First-principles data

O vacancy with 2 added H near the a-SiO2/a-InGaZnO4 interface (model 2), z = 5.7 Å into amorphous SiO2, with z = 0 at interface 1
functional: DFT-r2SCAN
remark: one site in one model; the passivant doesn't stay bonded at the defect; includes a wider rearrangement of the stack; its depth differs with its charge; not checked against measurements
binding energy, positive = bound, referenced to 2 separate H interstitial atoms 5.0 Å into the amorphous SiO2, at E_F = E_V(a-InGaZnO4): -0.39 eV
BE (positive if bound) vs. 2 separate interstitial H 5.0 Å into a-SiO2, E_F at the a-InGaZnO4 gap centre: -0.39 eV